Simulation summary

We ran LAK on r²SCAN geometries on an H atom (of a hydroxyl; nearest O at 0.974 and 1.91 Å; its O has Ga at 1.97 Å (which has 5 O), Zn at 2.04 Å (5 O)) at interstitial H (charge -1; as a hydroxyl; nearest metals Ga at 2.4 Å, Zn at 2.4 Å, Ga at 2.7 Å, Ga at 2.8 Å and Ga at 2.8 Å) in non-crystalline Ga-Zn oxide of metal composition Ga:Zn = 1:1 (remark: such values missed their lab check, which had only other elements; a learned potential made the glass; metals trap two of the electrons, and in HSE06 such forms are almost never as stable as charge +1; includes a lasting rearrangement of the glass) and found that its quadrupole coupling C_Q of ²H is 0.258 MHz and its field-gradient asymmetry η is 0.10.
When S substituting for Co at the coincidence interface of Si-terminated CoSi2(111) with Ru(0001) (0.86 nm² of interface per solute atom, supercell with 7:13 surface cells, rotation angle 5.2°, in-plane strains in Ru of 2% and 2%) is calculated with DFT-r2SCAN (remark: not checked against measurements; an idealized interface, with no sites tried inside the Ru), the segregation energy from a substitutional site in bulk CoSi2 (negative if bound) (most stable site) is -0.40 eV.
When a rutile cell of 16 TiO2 formula units with 1 Ti replaced with Al and 1 H inserted interstitially (most stable ordering identified (P1), optimized at zero stress, undistorted rutile axes labeled so that a ≤ b) is calculated with PBEsol on r²SCAN+rVV10 geometries (remark: not checked against measurements; the rutile cell can't hold a distortion that may lower it), the mean Born effective charge of O along a is -2.89 e, the mean Born effective charge of O along b is -2.96 e, the mean Born effective charge of O along c is -3.56 e, the mean Born effective charge of H along a is 0.73 e, the mean Born effective charge of H along b is 0.56 e and the mean Born effective charge of H along c is 0.49 e.
When the reaction O-H* + MoOCl4 → O-MoOCl3* + HCl at a full inhibitor layer of acetylacetone (enol) (bound by Hacac + OH* → C5H7O2* + H2O; 3.6 per nm²), less one molecule per cell, on amorphous Al2O3 with 7.2 OH per nm² (1.11 nm² cell) is calculated with HSE06-D3(BJ)//r²SCAN+rVV10 (remark: not checked against measurements; one patch of a glass that a learned potential made; the slab has a lower form), the reaction energy (from the separated reactants to the adsorbed products) is -1.10 eV and the reaction energy (from the separated reactants to the separated products) is -0.83 eV.
When tricarbonyl(trimethylenemethane)ruthenium adsorbed on a full inhibitor layer of aniline (bound by aniline → C6H6N* + H*; 1.4 per nm²) on dried a-SiO2 with strained, exposed Si sites and 1.4 free OH/nm² (at a gas pressure of 10 Pa, in a 1.45 nm² simulation cell) is calculated with transition-state theory on rev-vdW-DF2//r²SCAN+rVV10 (remark: not checked against measurements; one patch of a glass that a learned potential made; the slab has a lower form; with estimated vibrations), the log10 of the equilibrium fractional coverage by the intact molecule, ignoring reactions (250 °C) is -8.6.
We ran r²SCAN+rVV10 on cubic zincblende Al0.75Sc0.25N having O on 6.25% of its anion sites and compensating vacancies on 2.08% of its cation sites (relaxed lattice parameters and positions (zero stress), one Al35Sc12N45O3 SQS, no configurational averaging) (remark: not checked against measurements) and found that its lattice constant a is 4.488 Å.
We ran RPA+rSE@PBEsol//r²SCAN+rVV10 on HfCl4 adsorbed on bare monoclinic HfO2(001) (coverage 0.95 per nm², intact) (remark: not checked against measurements; partly dissociated, with a bond stretched by over 18%; the surface is metastable, as it has a lower form; a bond of the surface opens) and found that its adsorption energy (negative if bound) is -4.39 eV.
When the reaction HCHO* → CH2* + O* on N/Ti-terminated TiN(100) is calculated with harmonic transition-state theory on r²SCAN+rVV10//rev-vdW-DF2 (remark: the same calculation in rev-vdW-DF2 missed its lab check on barriers; the barrier may be too low, as DFT didn't follow the whole path), the log10 of the forward rate constant in s⁻¹ (200 °C) is 2.4, the log10 of the forward rate constant in s⁻¹ (300 °C) is 4.3, the log10 of the forward rate constant in s⁻¹ (400 °C) is 5.7, the log10 of the backward rate constant in s⁻¹ (300 °C, per site at unit coverages) is 5.6 and the log10 of the reaction probability per collision from the gas (300 °C) is 0.0.
We ran r²SCAN+rVV10 on rescaled rev-vdW-DF2 geometries on S substituting for one Rh atom at a depth of 4.3 Å in Rh(111) (remark: the same calculation in rev-vdW-DF2 missed its lab check on pure metals; the slab may have a lower magnetic state) and found that its substitution energy (S taken from gaseous H2S minus H2, Rh returned to solid Rh) is 1.18 eV.
When the band of the rock of CH3 bonded to Si (the highest in wavenumber of 3 such; 3 modes per cell) at the reacting site after the step SiMe3Cl → SiMe3* + Cl* on clean Si(100)-p(2×2) with buckled dimers (simulation cell of 1.2 nm²) is calculated with r²SCAN+rVV10 (remark: the product may have lower forms), the harmonic wavenumber (intensity-weighted mean) is 846 cm-1 and the harmonic wavenumber with D in place of H is 707 cm-1.
We ran r²SCAN on HSE06 geometries on an O_C-Vac_Si pair in 4H-SiC (4H polytype, charge state 0, S = 1, at the hexagonal C and quasi-cubic Si sites, approximately Cs symmetry) and found that its net spin on all the C atoms is 1.90 electrons, its net spin on all the O atoms is 0.00 electrons and its net spin on all the Si atoms is 0.10 electrons.
When the Ge–O bond-breaking reaction in aqueous HF2⁻ etching of SiGe oxide, modeled by the Ge(OH)2F-OSiH3 cluster (1 M etchant, 3 more waters treated explicitly, associative channel) is calculated with r²SCAN-D4/SMD//B3LYP-D4 (remark: this method missed its lab check), the Gibbs energy barrier at 25 °C (largest rise from the reactants or any minimum reached first) is 31.3 kJ/mol and the log10 of the Eyring rate per bond in s⁻¹ (25 °C, 1 mol/L of etchant) is 7.3.
We ran rev-vdW-DF2 on Co2P [Pnma] (remark: not checked against measurements; a lower electronic state may exist) and found that its harmonic free energy of formation at 200 °C (from solid Co and black phosphorus) is -0.515 eV/atom, its harmonic free energy of formation at 300 °C (from solid Co and black phosphorus) is -0.513 eV/atom and its harmonic free energy of formation at 400 °C (from solid Co and black phosphorus) is -0.511 eV/atom.
When the reaction C2H5* + H* → C2H6(g) (recombinative desorption) at the two atoms of one dimer (In-C2H5 and P-H) on otherwise clean InP(001)-2×4 with mixed dimers (2.77 nm² cell) is calculated with HSE06-D3(BJ)//r²SCAN+rVV10 (remark: not checked against measurements; the surface rearranged as it relaxed), the reaction energy (to the separated products) is -0.09 eV, the reaction energy (to the adsorbed products, before desorption) is -0.30 eV and the desorption energy of the gaseous product is 0.21 eV.
We ran RPBE//r²SCAN+rVV10 on the reaction 1/2 F2(g) → F(surface) on clean Al(111) surface after uptake of 4.8 F atoms/nm² (cell area 0.83 nm²) (remark: r2SCAN+rVV10 missed its lab check; a rebuilt layer, which a real surface needn't reach) and found that its mean reaction energy (from zero up to this coverage) is -4.06 eV and its mean reaction energy (from 3.6 per nm² up to this coverage) is -4.49 eV.
We ran r²SCAN+rVV10 on B2H6 on β-Si3N4(0001) (6.0 F/nm², 6.0 NH/nm²) (molecularly adsorbed at 0.67 per nm²) and found that its shortest nonbonded distance from adsorbate H to surface H is 2.22 Å and its largest change in B-H bond length on adsorption is 0.005 Å.
We ran r²SCAN + Boltzmann transport with a constant mean free path on HgTaS2 [R-3m] (after r2SCAN structural relaxation) (remark: not checked against measurements; without dispersion, so weakly bound layers or chains may lie too far apart; the lattice has imaginary phonons at 295 K in one or more functionals) and found that its transverse orbital magnetoresistance Δρ/ρ (averaged over three axes, with field times mean free path at 100 T nm) is 0.65 %, its transverse orbital magnetoresistance Δρ/ρ (averaged over three axes, with field times mean free path at 1000 T nm) is 30 %, its longitudinal orbital magnetoresistance Δρ/ρ (averaged over three axes, with field times mean free path at 100 T nm) is 0.30 % and its longitudinal orbital magnetoresistance Δρ/ρ (averaged over three axes, with field times mean free path at 1000 T nm) is 16 %.
We ran PBE0-D3(BJ)/SMD//B3LYP-D4 on the aqueous cleavage of the Si-Si bond of SiH3-SiH3 (a cluster model of silicon) by water (helped by F⁻) (direct mechanism with no adduct intermediate, 3 additional explicit waters, etchant concentration 1 mol/L) (remark: this method missed its lab check; the change with temperature is unreliable; rough, as its top isn't a saddle) and found that its log10 of the Eyring rate per bond in s⁻¹ (80 °C, 1 mol/L of etchant) is -4.5.
When the reaction TiCl4* + AlH3* → AlH3Cl* + TiCl3* on Al-terminated γ-TiAl(110) is calculated with rev-vdW-DF2 (remark: this method missed its lab check), the activation barrier from the separately adsorbed reactants is 0.42 eV.
We ran DFT-r2SCAN on a Zn atom (bonded to 5 O; 3.63 Å from the defect) at an O vacancy holding one H (charge +1; as H on metal; the missing O was bonded to 3 In and 1 Ga; nearest metals In at 2.1 Å, In at 2.2 Å, Ga at 2.3 Å, In at 2.3 Å and Ga at 3.3 Å) in amorphous InGaZnO4 (remark: not checked against measurements; a learned potential made the glass; without the cell's charged background, about 0.2 eV higher per unit of positive charge; with the core hole its sign may differ) and found that its initial-state Zn 1s binding-energy shift (relative to its element's mean in the defect-free film) is 0.10 eV and its initial-state Zn 1s binding-energy shift (relative to the same atom without the defect) is 0.17 eV.
We ran HSE06-D3(BJ)//r²SCAN+rVV10 on the ligand transfer F* + TiCl4 → Cl* + TiFCl3, which hands Cl to a top Ga atom (originally bonded to 5 F) on 5-fold site on the GaF3(01-12) surface (cell area 2.01 nm²) (remark: not checked against measurements; the ligand ends on another atom) and found that its reaction energy (from the separated reactants to the separated products) is -0.46 eV and its desorption energy of the gaseous product is 0.45 eV.
We ran DFT-r2SCAN on the γ-line for a rigid shift of 1/2[1-10] on the (111) plane of TaC [Fm-3m] (remark: not checked against measurements) and found that its unstable stacking fault energy (also relaxed sideways) is 1651 mJ/m² and its fraction of the slip at the energy's maximum (also relaxed sideways) is 0.27.
We ran LAK on r²SCAN geometries on an O atom (bonded to 2 In, 1 Ga and 1 Zn; 3.08 Å from the defect) at an O vacancy (charge 0; the missing O was bonded to 1 Ga and 2 Zn; nearest metals Ga at 1.6 Å, Zn at 1.7 Å, Zn at 1.7 Å, Zn at 3.0 Å and Zn at 3.2 Å) in In-Ga-Zn oxide (amorphous, 5:1:3 metal atomic ratio) (remark: such values missed their lab check; a learned potential made the glass) and found that its quadrupole coupling C_Q of ¹⁷O is 1.78 MHz.
When Cl trapped at a vacancy of N in Ta2N [P-31m] (the lowest of the inequivalent N sites, Cl next to 6 Ta, including the vacancy's formation, Cl taken from Cl2 gas, removed N referred to the pure element) is calculated with RPBE on rescaled r²SCAN geometries (remark: not checked against measurements), the solution energy (without zero-point energy) is 5.95 eV and the solution energy (with zero-point energy from r2SCAN) is 6.00 eV.